[PBEsol] SnSiO4 in Cmcm: elastic shear modulus = 66 GPa, Young's modulus = 163 GPa
[r²SCAN] Ni2RuPt4Ag2 in P-3m1: elastic shear modulus = 72 GPa, Young's modulus = 192 GPa
[r²SCAN] K2Na2Nd4Nb2O13 in C2/c, no. 15: elastic shear modulus = 45 GPa, Young's modulus = 115 GPa
[r²SCAN] LiCaZnSiC6 in P-3m1, no. 164: elastic shear modulus = 72 GPa, Young's modulus = 176 GPa
[r²SCAN+rVV10] CdSe in P3121, no. 152: elastic shear modulus = 18 GPa, Young's modulus = 40 GPa; vs expt.: CdSe (P63mc): shear modulus 15 GPa (polycrystal, 298 K), Young's modulus 42 GPa
[r²SCAN] KNaCaLu4O8 in P21/m, no. 11: elastic shear modulus = 28 GPa, Young's modulus = 75 GPa
[r²SCAN] Be3WN4 in P-3m1: elastic shear modulus = 96 GPa, Young's modulus = 243 GPa
[r²SCAN] Bi5NiPd10Te7 in P3m1: elastic shear modulus = 23 GPa, Young's modulus = 62 GPa
[r²SCAN+U] GdZn7Ni11AlO32 in Cm, no. 8: elastic shear modulus = 51 GPa, Young's modulus = 140 GPa
[r²SCAN+U+rVV10] TiOsO3 in R-3, no. 148: elastic shear modulus = 88 GPa, Young's modulus = 236 GPa
[r²SCAN+rVV10] YCdAsSe in C2/m, no. 12: elastic shear modulus = 31 GPa, Young's modulus = 77 GPa
[r²SCAN] BaPtSi in I41md, no. 109: elastic shear modulus = 27 GPa, Young's modulus = 74 GPa
[r²SCAN] Pd3Au7 in Cm: elastic shear modulus = 34 GPa, Young's modulus = 96 GPa
[r²SCAN] AlTaO4 in P-421m, no. 113: elastic shear modulus = 131 GPa, Young's modulus = 333 GPa
[r²SCAN] Nd23Al6Zr5N24 in P-3m1: elastic shear modulus = 88 GPa, Young's modulus = 216 GPa
[r²SCAN+rVV10] Pt7Te in Fm-3m, no. 225: elastic shear modulus = 25 GPa, Young's modulus = 72 GPa
[r²SCAN+rVV10] CrGeO5 in Pc, no. 7: elastic shear modulus = 37 GPa, Young's modulus = 97 GPa
[r²SCAN] IrSi2 in C2/m, no. 12: elastic shear modulus = 62 GPa, Young's modulus = 167 GPa
[r²SCAN+rVV10] MgHg4SeS4 in P21, no. 4: elastic shear modulus = 14 GPa, Young's modulus = 40 GPa
[r²SCAN] Sr2Ce2O5 in Pbam: elastic shear modulus = 41 GPa, Young's modulus = 108 GPa
[r²SCAN] HfZr3N2 in P-3m1, no. 164: elastic shear modulus = 80 GPa, Young's modulus = 206 GPa
[r²SCAN] Hf3Ta2Si3 in P63/mcm, no. 193: elastic shear modulus = 92 GPa, Young's modulus = 235 GPa
[r²SCAN] Co4SnS8 in F-43m, no. 216: elastic shear modulus = 40 GPa, Young's modulus = 104 GPa
[r²SCAN] Pt4AgAu in P3m1, no. 156: elastic shear modulus = 51 GPa, Young's modulus = 143 GPa